Computed values

DFT-PBEsol gives rhombohedral RbSbF<sub>6</sub> (space group R-3, #148) (-1.2% biaxial strain parallel to (10-10)) a strain energy per atom of 1.081 meV per atom and an average in-plane stress (σ<sub>xx</sub> + σ<sub>yy</sub>)/2 (tensile > 0) of -0.391 GPa.
rigid-ion Morse (force field) predicts that NiAs-type BaO (space group P63/mmc) (-1.6% uniaxial strain along [1-100]) has a strain energy per atom of 0.816 meV per atom and a tension-positive uniaxial stress of -0.758 GPa.
PET-OMat-S+D3(BJ) (machine-learned potential) predicts that cubic Y<sub>2</sub>Mn<sub>2</sub>O<sub>7</sub> (space group Fd-3m, #227) (-2.25% [001] uniaxial strain) has a strain energy per atom of 4.818 meV per atom and a tension-positive uniaxial stress of -6.057 GPa.
PET-OMat-S+D3(BJ) (machine-learned potential) predicts that Sn4S7Se (space group Cm) (-2% uniaxial strain along [001]) has a strain energy per atom of 3.268 meV per atom and a tension-positive uniaxial stress of -2.239 GPa.
CHGNet 0.3.0 (machine-learned potential) predicts that B1 MgO (-0.75% [110] uniaxial strain) has a strain energy per atom of 0.333 meV per atom and a tension-positive uniaxial stress of -1.475 GPa.
PET-OMat-S (machine-learned potential) gives Mo4GaSe8 (space group F-43m) (+1.6% biaxial strain in the (001) plane) a strain energy per atom of 4.112 meV per atom and an average in-plane stress (σ<sub>xx</sub> + σ<sub>yy</sub>)/2 (tensile > 0) of 1.925 GPa.
DFT (LDA) gives orthorhombic NbMoSn<sub>2</sub>S<sub>8</sub> (space group Pmm2, #25) (+2.25% biaxial strain parallel to (010), zero out-of-plane strain) (remark: doubtful: it includes the strain energy of another functional's geometry) a strain energy per atom of 14.57 meV per atom.
PET-OMat-S (machine-learned potential) gives hexagonal HfB<sub>2</sub> (-3% [0001] uniaxial strain) a strain energy per atom of 11.13 meV per atom and a tension-positive uniaxial stress of -12.04 GPa.
CHGNet 0.3.0 (machine-learned potential) gives InGaTe2 (space group I4/mcm) (+3.6% biaxial strain in the (001) plane) a strain energy per atom of 3.339 meV per atom and an average in-plane stress (σ<sub>xx</sub> + σ<sub>yy</sub>)/2 (tensile > 0) of 0.554 GPa.
DFT-PBE predicts that osbornite (TiN) (+2% [001] uniaxial strain) (remark: doubtful: it includes the strain energy of another functional's geometry) has a strain energy per atom of 0.109 meV per atom.
PBEsol+D3(BJ) predicts that orthorhombic Al<sub>2</sub>Se<sub>2</sub>ClBr (space group Pmm2, #25) (+2.4% biaxial strain parallel to (001)) has a strain energy per atom of 9.891 meV per atom and an average in-plane stress (σ<sub>xx</sub> + σ<sub>yy</sub>)/2 (tensile > 0) of 3.197 GPa.
DFT-PBE gives orthorhombic LiCuZrS<sub>3</sub> (space group Cmcm, #63) (+1.5% biaxial strain parallel to (001)) a strain energy per atom of 2.518 meV per atom and an average in-plane stress (σ<sub>xx</sub> + σ<sub>yy</sub>)/2 (tensile > 0) of 1.545 GPa.
PET-OMat-S (machine-learned potential) gives GeSiN2O (space group Cm) (-3% uniaxial strain along [100], other dimensions held) a strain energy per atom of 6.992 meV per atom and a tension-positive uniaxial stress of -6.048 GPa.
SevenNet-l3i5 (machine-learned potential) predicts that ZnAl<sub>2</sub>O<sub>4</sub> spinel (space group Fd-3m, #227) (+2.25% [111] uniaxial strain) has a strain energy per atom of 4.913 meV per atom and a tension-positive uniaxial stress of 7.184 GPa.
DFT-PBE predicts that cubic ZnTe (space group F-43m, #216) (+1% biaxial strain parallel to (001)) has a strain energy per atom of 0.994 meV per atom and an average in-plane stress (σ<sub>xx</sub> + σ<sub>yy</sub>)/2 (tensile > 0) of 0.594 GPa.
PET-OMAD-S (machine-learned potential) predicts that monoclinic Cd<sub>2</sub>Zn<sub>6</sub>S<sub>6</sub>TeSe (space group Pm, #6) (+3% biaxial strain parallel to (100)) has a strain energy per atom of 14.05 meV per atom and an average in-plane stress (σ<sub>xx</sub> + σ<sub>yy</sub>)/2 (tensile > 0) of 3.293 GPa.
MACE-MPA-0 (machine-learned potential) gives FeCoB (space group Ima2) (+1.5% biaxial strain in the (001) plane, other dimensions held) a strain energy per atom of 6.845 meV per atom and an average in-plane stress (σ<sub>xx</sub> + σ<sub>yy</sub>)/2 (tensile > 0) of 8.076 GPa.
DFT-PBEsol predicts that rhombohedral In<sub>3</sub>GaPAs<sub>3</sub> (space group R3m, #160) (-3% [11-20] uniaxial strain) has a strain energy per atom of 6.097 meV per atom and a tension-positive uniaxial stress of -2.448 GPa.
MACE-MPA-0 (machine-learned potential) gives hexagonal CaZn<sub>2</sub> (space group P6/mmm, #191) (-2% biaxial strain parallel to (0001)) a strain energy per atom of 4.791 meV per atom and an average in-plane stress (σ<sub>xx</sub> + σ<sub>yy</sub>)/2 (tensile > 0) of -1.747 GPa.
DFT-r2SCAN gives SnZnSi2O6 (space group C2/c) (+2.25% biaxial strain in the (100) plane) a strain energy per atom of 4.477 meV per atom and an average in-plane stress (σ<sub>xx</sub> + σ<sub>yy</sub>)/2 (tensile > 0) of 2.633 GPa.
DFT-PBE predicts that orthorhombic HfTiNi<sub>2</sub>Sn<sub>2</sub> (space group Pmn2<sub>1</sub>, #31) (+4.5% biaxial strain parallel to (100)) has a strain energy per atom of 48.99 meV per atom and an average in-plane stress (σ<sub>xx</sub> + σ<sub>yy</sub>)/2 (tensile > 0) of 8.748 GPa.
PET-OMAD-S+D3(BJ) (machine-learned potential) gives B1 KF (+2% [001] uniaxial strain) a strain energy per atom of 1.574 meV per atom and a tension-positive uniaxial stress of 1.349 GPa.
DFT-PBEsol gives rhombohedral Al<sub>2</sub>NP (space group R3m, #160) (+1% [1-100] uniaxial strain) a strain energy per atom of 0.423 meV per atom and a tension-positive uniaxial stress of 1.082 GPa.
rigid-ion Morse (force field) predicts that hexagonal ZrSiO<sub>4</sub> (space group P6<sub>3</sub>mc, #186) (+3% biaxial strain parallel to (0001)) has a strain energy per atom of 18.27 meV per atom and an average in-plane stress (σ<sub>xx</sub> + σ<sub>yy</sub>)/2 (tensile > 0) of 4.130 GPa.
DFT-PBE predicts that CdMg3S2Se2 (space group Cmm2) (+1.5% biaxial strain in the (001) plane) has a strain energy per atom of 1.542 meV per atom and an average in-plane stress (σ<sub>xx</sub> + σ<sub>yy</sub>)/2 (tensile > 0) of 0.646 GPa.
DFT-PBE predicts that MgCu2VO4 (space group P-6m2) (-1.5% biaxial strain in the (0001) plane, other dimensions held) has a strain energy per atom of 6.426 meV per atom.
SevenNet-0 (machine-learned potential) predicts that wurtzite CdTe (space group P6<sub>3</sub>mc, #186) (-2% biaxial strain parallel to (0001)) has a strain energy per atom of 5.103 meV per atom and an average in-plane stress (σ<sub>xx</sub> + σ<sub>yy</sub>)/2 (tensile > 0) of -1.111 GPa.
rigid-ion Morse (force field) gives orthorhombic CaZn<sub>3</sub>O<sub>4</sub> (space group Amm2, #38) (-1% biaxial strain parallel to (010)) a strain energy per atom of 1.576 meV per atom and an average in-plane stress (σ<sub>xx</sub> + σ<sub>yy</sub>)/2 (tensile > 0) of -1.853 GPa.
PET-MAD-S 1.6 (machine-learned potential) gives orthorhombic TiZrGe (space group Cmcm, #63) (-2.4% biaxial strain parallel to (001)) a strain energy per atom of 14.83 meV per atom and an average in-plane stress (σ<sub>xx</sub> + σ<sub>yy</sub>)/2 (tensile > 0) of -5.670 GPa.
DFT (LDA) predicts that trigonal ordered Hg<sub>0.5</sub>Zn<sub>0.5</sub>Te (space group P3m1, #156) (+1.5% biaxial strain parallel to (0001)) has a strain energy per atom of 3.696 meV per atom and an average in-plane stress (σ<sub>xx</sub> + σ<sub>yy</sub>)/2 (tensile > 0) of 1.267 GPa.
DFT-PBEsol predicts that tetragonal Ba<sub>2</sub>AlTaO<sub>6</sub> (space group P4/mmm, #123) (applied [100]–[001] shear of +3.6%) has a strain energy per atom of 6.671 meV per atom and a σ<sub>shear</sub> of 4.648 GPa.
SevenNet-l3i5 (machine-learned potential) predicts that La2ZnTi3O10 (space group I-4m2) (-0.5% biaxial strain in the (001) plane) has a strain energy per atom of 0.427 meV per atom and an average in-plane stress (σ<sub>xx</sub> + σ<sub>yy</sub>)/2 (tensile > 0) of -1.080 GPa.